Calculated properties

Q: What does r2SCAN+rVV10 give for Sr [Fm-3m]?
A: The elastic shear modulus is 6 GPa and the modulus of elasticity is 14 GPa.
In the lab, it shows a shear modulus of 6.03 GPa and a Young's modulus of 15.7 GPa.

Task: estimate the r2SCAN+U result for V3O7 [C2/c, monoclinic].
Answer: density 3.59 g/cm3 and ΔE vs. competing phases -1 meV per atom
In the lab, it shows a density of 3.58 g/cm³.